Computed values

Calculations on non-crystalline gallium-antimony-selenium (28 at.% Ga, 12 at.% Sb and 60 at.% Se) with r²SCAN+rVV10 (remark: a learned potential made the glass) yield a mass density of 4.87 g/cm^3.